Within GGA-PBE, the (11-20) surface plane of wurtzite ZnSe (slab thickness = 8.1 Å) is found to have a valence band maximum below the vacuum level of 5.87 eV. Measurements on ZnSe (F-43m) find an ionisation energy of 6.82 eV (vacuum-cleaved surface).
Within GGA-PBEsol, the (11-20) surface of TiSi3C4 in P3m1 (7.8 Å film) is found to have a valence band maximum below the vacuum level of 4.76 eV.